Q: What does r²SCAN give for a Si dangling bond (backed by three O) with added OH near the interface of nitrided SiO2 on Si(001) (5.9 Å into the amorphous SiO2 from interface 1) (remark: one site in one model; shallow levels aren't counted; a lower structure may be missing)?
A: The charge state stable for all Fermi levels in the Si band gap is 0.00 e.